| crystal | space group | case | theory | remark | result |
|---|---|---|---|---|---|
| atomic I on the mixed Ni/Si-terminated NiSi(111) surface | - | - | RPBE//rev-vdW-DF2 | the same calculation in rev-vdW-DF2 missed its lab check on binding energies | harmonic free energy of adsorption at 10 Pa (200 °C) -1.34 eV; harmonic free energy of adsorption at 10 Pa (300 °C) -1.14 eV; harmonic free energy of adsorption at 10 Pa (400 °C) -0.93 eV |
| α-GeTe | No. 160 | cobalt interstitial defect (Co$_\text{i}$) | DD-RSH-CAM | - | distance from the Co atom to its nearest neighbour, Te (charge +2) 2.73 Å; distance from the Co atom to its nearest neighbour, Te (charge +1) 2.70 Å |
| Cl_O in amorphous In-Zn oxide (In:Zn = 1:5) | - | on a fourfold-coordinated O site with Zn (1.96, 1.98, 2.00 Å) and In (2.23 Å) neighbors in the pristine host | HISS | a learned potential made the glass; not checked against measurements; one site in one model | reaction energy of filling the O vacancy (negative if favourable) (from ½Cl2, charge 0 when empty and +1 when filled, Fermi level at the conduction band minimum) -2.22 eV; reaction energy of filling the O vacancy (negative if favourable) (from ½Cl2, charge +2 when empty and +1 when filled, Fermi level at the conduction band minimum) -2.95 eV |
| monocation [Cd(C$_6$H$_4$N$_3$)(H$_2$O)$_5$]⁺ in water solution | - | octahedral, singlet, ligand bound by 1 ring N; ligand, in any protonation state: benzotriazole | ωB97M-V/SMD//B3LYP-D4 with no outer waters | - | Wiberg bond order from Cd to the ligand's ring N 0.21; lowest Wiberg bond order from Cd to water 0.08; highest Wiberg bond order from Cd to water 0.11 |
| clean Ru(0001) compared with amorphous SiO$_2$ with an OH density of 4.1 nm⁻² | - | initial uptake of (2,4-dimethylpentadienyl)(ethylcyclopentadienyl)ruthenium with no inhibitor, 10 Pa precursor partial pressure | transition-state theory on r2SCAN+rVV10 (no better than guessing on published processes) | this method missed its lab check on sticking probabilities; first steps on ideal surfaces, not a film's selectivity; one patch of a glass that a learned potential made; the slab has a lower form; this approach missed its lab check on selectivity; uptake on Ru(0001) may be too high; uptake on SiO2 is rough | log10 of the uptake rate on Ru(0001) over that on SiO2 (250 °C) 7.1; log10 of the uptake rate on Ru(0001) over that on SiO2 (350 °C) 5.8 |
| polar Pca2₁ ZrO$_2$ containing Zn on 6.25% of cation sites together with compensating O-site vacancies on 3.12% of O sites | - | 0 GPa, Zr$_{30}$Zn$_2$O$_{62}$ quasirandom supercell, single configuration, single domain, 1-axis on the long axis, 3-axis on the polarization vector as defined from cubic fluorite | r2SCAN+rVV10 | not checked against measurements | elastic constant C11 326 GPa; elastic constant C22 367 GPa; elastic constant C33 373 GPa; elastic constant C23 129 GPa; elastic constant C13 102 GPa; elastic constant C12 132 GPa |
| P21/c-phase ZrO$_2$ with 12.5% of cation sites Y, 6.25% of cation sites Ce and 3.12% of O sites vacant to compensate charge | - | zero external stress, random alloy modelled by one Zr$_{26}$Y$_4$Ce$_2$O$_{62}$ SQS | HSE06 on r2SCAN+rVV10 geometries | not checked against measurements | calculated band gap (counting any defect levels) 3.78 eV |
| elementary step CH$_3$NH$_2$* → CH$_2$NH$_2$* + H* at the Co/Si-terminated (100) surface of CoSi | - | - | optB88-vdW//rev-vdW-DF2 | not checked against measurements | reaction energy (each species adsorbed separately) 0.43 eV |
| surface-bound CN on the (10$\bar{1}$1) facet of ruthenium | - | A = 0.93 nm² | optB88-vdW//rev-vdW-DF2 | - | mean formation energy per adsorbate (9.7 per nm², against CH4(g), NH3(g) and H2(g)) 2.05 eV; mean formation energy per adsorbate (10.8 per nm², against CH4(g), NH3(g) and H2(g)) 2.26 eV |
| the gas-phase dissociative ionization e⁻ + InH2(OEt) → InH2 + OEt⁺ (rearranged) + 2 e⁻ | - | - | ωB97M-V//ωB97X-D3(BJ) | not checked against measurements | thermochemical threshold energy at 0 K 9.56 eV |
| gaseous GaCl2(NH2) | - | name: amidodichlorogallium | ωB97X-D3(BJ) | - | Hirshfeld charge on the Ga atom 0.54 e; Hirshfeld charge on each Cl atom -0.21 e; Hirshfeld charge on the amido ligand -0.13 e |
| alpha-quartz O$_2$Si | No. 154 | defect pair of interstitial oxygen and zirconium incorporated on the silicon sublattice (O$_\text{i}$–Zr$_\text{Si}$), net charge +2, spin quantum number 1, approx. C1 local symmetry | HSE06 | such values missed their lab check; not corrected for spin contamination | zero-field splitting D (spin-spin part only) 59285 MHz; size of the zero-field splitting E (spin-spin part only) 274 MHz |
| corundum (Al$_2$O$_3$) | - | defect pair of a hydrogen interstitial defect and carbon incorporated on the aluminum sublattice (H$_\text{i}$–C$_\text{Al}$), charge -1, spin 1/2, about C1 symmetry, nucleus: Al with 6 O at 1.77 to 2.04 Å, 2.79 Å from the atom with the most spin | r2SCAN on HSE06 geometries | this charge is never the stable one; the isotropic part lacks core polarization | isotropic ²⁷Al hyperfine coupling a 28.5 MHz; axial ²⁷Al hyperfine coupling b (A∥ = a + 2b) 2.12 MHz |
| oxidative attack by peroxyacetic acid on the Si–H bond of Si(OH)$_2$F-H in aqueous medium | - | 3 extra explicit H2O, [etchant] = 1 M, multistep oxidation pathway | ωB97M-V/SMD//B3LYP-D4 | this method missed its lab check; the change with temperature is unreliable; probably too high, as this functional overestimates saddles with a long O-O bond | Gibbs energy barrier at 80 °C (largest rise from the reactants or any minimum reached first) 106.1 kJ/mol; log10 of the Eyring rate per bond in s⁻¹ (80 °C, 1 mol/L of etchant) -2.8 |
| gaseous GaH(NH3) | - | name: amminehydridogallium | binary-encounter-Bethe (BEB) theory on Hartree-Fock orbitals with an ωB97M-V threshold | not checked against measurements | peak total electron-impact ionization cross section 7.46 Å²; electron energy at the peak of the ionization cross section 63 eV |
| CoCp2 adsorbed on TiN(111), with a full layer of NH in the places of the next N | - | intact molecule, surface coverage 1.08 nm^-2 | r2SCAN+rVV10 | an idealized termination | shortest nonbonded distance from adsorbate C to surface H 2.53 Å; largest change in Co-C bond length on adsorption 0.042 Å; largest change in C-C bond length on adsorption -0.020 Å |
| bare Rh(111) | - | C atom (bonded to H, N and C, and to Rh of the surface; one of 2 alike) of intact adsorbed pyridine, coverage 1.01 per nm² | r2SCAN ΔSCF on r2SCAN+rVV10 geometries | not checked against measurements | core-level C 1s binding-energy shift (relative to C bonded to H, N and C in gaseous pyridine, after adding the adsorbate-free surface's work function) -1.39 eV; initial-state part of the C 1s shift (relative to C bonded to H, N and C in gaseous pyridine, after adding the adsorbate-free surface's work function) 1.58 eV; final-state (screening) part of the C 1s shift (relative to C bonded to H, N and C in gaseous pyridine, after adding the adsorbate-free surface's work function) -2.97 eV |
| monoclinic (P21/c) HfO2 | - | clamped to the polar phase's (101) plane at -1% biaxial strain, in its own lowest orientation | HSE06 on r2SCAN+rVV10 geometries | not checked against measurements; the monoclinic phase is strongly distorted | energy relative to the polar Pca21 film 10.4 meV per formula unit |
| amorphous multicomponent oxide with In, Ga and Zn cations in a mole ratio of 5:1:3 | - | O atom (bonded to 1 Ga and 2 Zn; 2.65 Å from the defect) at an O vacancy holding one H (charge -1; as H on metal; the missing O was bonded to 1 Ga and 2 Zn; nearest metals Zn at 2.0 Å, Zn at 2.0 Å, Ga at 2.1 Å, In at 2.6 Å and Ga at 3.3 Å) | r²SCAN | not checked against measurements; a learned potential made the glass; metals trap two of the electrons, and in HSE06 such forms are almost never as stable as charge +1; without the cell's charged background, about 0.2 eV higher per unit of positive charge; with the core hole its sign may differ | initial-state O 1s binding-energy shift (relative to its element's mean in the defect-free film) -0.10 eV; initial-state O 1s binding-energy shift (relative to the same atom without the defect) -0.09 eV |
| CdPt$_2$Zn | No. 123 | monocrystalline, zero surface specularity, mean over crystallographic orientations | r2SCAN + a Boltzmann size-effect model | not checked against measurements; its bulk resistivity comes from a calculation that missed its lab check | square-wire resistivity at 295 K (5 nm wide) 25.9 μΩ cm; square-wire resistivity at 295 K (10 nm wide) 14.9 μΩ cm; square-wire resistivity at 295 K (20 nm wide) 9.20 μΩ cm; square-wire resistivity at 295 K (50 nm wide) 5.69 μΩ cm |
| amorphous multicomponent oxide with In, Ga and Zn cations in a mole ratio of 1:1:2 | - | O atom (bonded to 4 In; 3.57 Å from the defect) at interstitial H (charge -1; as a hydroxyl; nearest metals Zn at 2.4 Å, Zn at 2.4 Å, Zn at 2.5 Å, Ga at 2.8 Å and In at 3.0 Å) | HSE06 on r2SCAN geometries | such values missed their lab check; a learned potential made the glass; it may ionize in a larger cell; metals trap two of the electrons, and in HSE06 such forms are almost never as stable as charge +1; the sign means little, as η is near 1 | quadrupole coupling C_Q of ¹⁷O -1.93 MHz |
| W(100) without adsorbates | - | one impact of a neutral 8 eV He atom, normally incident, aimed 1.45 Å from one top-layer W atom and 1.70 Å from another, substrate temperature 0 K, depths relative to the highest substrate atom, negative above it | r2SCAN molecular dynamics | one trajectory, not a mean | distance from the projectile to its nearest atom (at 24.2 fs) 1.48 Å; distance from the projectile to its nearest atom (at 27.6 fs) 1.64 Å; distance from the projectile to its nearest atom (at 36.5 fs) 1.70 Å; distance from the projectile to its nearest atom (at 43.8 fs) 2.32 Å; distance from the projectile to its nearest atom (at 47.3 fs) 2.82 Å; distance from the projectile to its nearest atom (at 54.3 fs) 3.97 Å |
| diamond cubic Si | No. 227 | substitutional selenium impurity (SeSi), charge state +2, free-carrier scattering neglected, defect concentration 1 × 10²⁰ cm⁻³ | HSE06 (partly with r2SCAN force constants) + T-matrix and Boltzmann transport | the same calculation in r2SCAN missed its lab check on dopants that give free carriers; from a small supercell, whose images affect the defect strongly | mean phonon-defect scattering rate (1 THz) 0.12 ns⁻¹; mean phonon-defect scattering rate (1.5 THz) 0.71 ns⁻¹; mean phonon-defect scattering rate (2 THz) 3.1 ns⁻¹; mean phonon-defect scattering rate (3 THz) 66 ns⁻¹; mean phonon-defect scattering rate (4 THz) 100 ns⁻¹; mean phonon-defect scattering rate (6 THz) 69 ns⁻¹ |
| H-terminated Si(001)-(2×1) except at the reaction site | - | reaction SiH2CH3* + H* → SiH2* + CH4(g) (elimination from an adsorbed fragment; the group's CH3 leaves with the other site's H) at neighbouring atoms of two dimers in one row (Ge-SiH2CH3 and Ge-H), surface supercell of 2.36 nm² | r2SCAN+rVV10 | not checked against measurements | reaction energy (to the separated products, at the best site found) 0.83 eV |